First-principles data

fluorinated MgO(111) (13.1 nm⁻² bridging F) after adsorption of 6.6 nm⁻² HF, surface unit cell of 0.92 nm²
functional: r²SCAN+rVV10
remark: a rebuilt layer, which a real surface needn't reach; from a provisional projection
ICOHP before modification, averaged over the intact back bonds between Mg and lifted surface O bound to 2 added H: -1.30 eV
post-modification average ICOHP of the intact back-bonds to Mg from a raised surface O coordinated to 2 added H: -1.30 eV